Calculated properties

Within r²SCAN, CuAuAl₂S₄ (copper gold aluminum sulfide) [No. 82] is found to have a lattice constant a of 5.442 Å, a lattice constant c of 10.56 Å, a density of 4.701 g/cm³ and a mean distance to the nearest neighbour of 2.299 Å.
TiRh₂Si (titanium rhodium silicide) [No. 69] was studied in r²SCAN, where its lattice constant a equals 5.563 Å, its lattice constant b equals 5.564 Å, its lattice constant c equals 7.027 Å, its density equals 8.606 g/cm³, its mean distance to the nearest neighbour equals 2.637 Å and its mean distance from Si to its 12 nearest neighbours equals 2.685 Å.
ordered Cd₀.₈Zn₀.₂Te [No. 119] was studied in r²SCAN, where its lattice constant a equals 4.569 Å, its lattice constant c equals 32.44 Å, its density equals 5.656 g/cm³ and its mean distance to the nearest neighbour equals 2.788 Å.
Within r²SCAN, BrCl₃CsOV [No. 1] ((100) biaxial strain, ε = +1%) is found to have a lattice constant a of 5.371 Å, a lattice constant b of 6.357 Å, a lattice constant c of 7.108 Å, a density of 3.120 g/cm³, a mean distance to the nearest neighbour of 2.274 Å and a shortest distance from Cl to its first shell of neighbours of 2.253 Å.